Computed values

amorphous InGaZnO4 cooled from the melt at 3 K/ps, In atom (bonded to 5 O; 3.20 Å from the defect) at an O vacancy (charge 0; the missing O was bonded to 1 In and 2 Ga; nearest metals Ga at 1.5 Å, Ga at 1.7 Å, In at 2.4 Å, In at 3.2 Å and Ga at 3.6 Å) | HSE06 on r2SCAN geometries (remark: such values missed their lab check, which had only other elements; a learned potential made the glass) | ¹¹⁵In NMR quadrupolar coupling parameter C_Q: -179 MHz